{"formula": "luzonite Ga3AlAs4", "sg": "P-43m", "case": "substitutional Ta impurity at the Ga site, an ordered alloy", "xc": "r2SCAN meta-GGA", "Q_Bader(Ta), q = +2 [e]": 1.60, "Q_Bader(Ta), q = +1 [e]": 1.47, "Q_Bader(Ta), q = 0 [e]": 1.29}